Simulation summary

Task: estimate the r²SCAN+rVV10 result for Sn2Ag3Si3P6 (space group I-43m).
Answer: heat of formation -0.17 eV/atom

Task: estimate the r²SCAN result for Cu4Ni2Co (space group R-3m).
Answer: heat of formation 0.01 eV/atom

Task: estimate the r²SCAN result for KSnF3 (potassium trifluorostannate(II)) (space group P213).
Answer: heat of formation -2.62 eV/atom

Q: What does r²SCANh give for Ca24PdSn3O30(O2) (space group P4mm)?
A: The heat of formation is -2.85 eV/atom.